Calculated properties

Q: What does r2SCAN give for LiCd2GaS4 (space group I-4, No. 82) (+1.5% (001) biaxial strain)?
A: The calculated minimum direct energy gap is 2.336 eV.